| compound | symmetry | case | theory | result |
|---|---|---|---|---|
| Mg2PdTe2 | I-42d | - | r2SCAN+rVV10 | volume 23 Å³ per atom |
| LiBiS2 | I41/amd | - | r2SCAN+rVV10 | shear modulus 37 GPa; E 91 GPa |
| CdIn15O24 | P2/c | - | DFT-r2SCAN | incompressibility 164 GPa |
| Fe2Al2Ge | C2/m | (100) surface | DFT-r2SCAN | work function Φ 4.6 eV |
| LaIn3 (110) surface | Pm-3m | - | DFT-r2SCAN | surface energy 0.9 J/m² |
| PtCd (110) surface | P213 | - | DFT-r2SCAN | work function Φ 4.4 eV |
| Ga2Al5IrO12 | P-1 | start: r²SCAN | GW (G0W0 from r2SCAN) | computed VBM–CBM gap 4.1 eV |
| Ta6Au5C4 | P-3m1 | - | DFT-r2SCAN | net spin moment 0.0 Bohr magnetons per atom |
| SrDy3Si4 | P21/m | - | DFT-r2SCAN | volume 23 Å³ per atom |
| Ba4Mo3O10 | I4/mmm | - | r2SCAN+U | density 6.67 g/cm³; ΔE vs. competing phases 11 meV/atom |
| Cu2MgSiTe4 | I-42m | - | DFT-HSE06 | computed VBM–CBM gap 1.6 eV |
| Mg3WO6 | R-3 | - | DFT-HSE06 | computed E_g (direct) 4.99 eV; density 5.38 g/cm³; ΔE vs. competing phases 25 meV/atom |
| Bi4V2W2O17 | P1 | - | r2SCAN+U | E_f -2.0 eV/atom |
| GeNb2Te4 | C2/m | - | r2SCAN+rVV10 | shear modulus 30 GPa; E 78 GPa |
| ScTiSi | P-62m | - | DFT-r2SCAN | incompressibility 110 GPa |
| MgZnO2 | R-3m | - | G0W0 from r2SCAN (with r2SCAN's spin-orbit coupling added) | computed G0W0+SOC direct band gap 5.73 eV; computed offset of the smallest direct gap above the band gap in G0W0 with SOC 0.44 eV |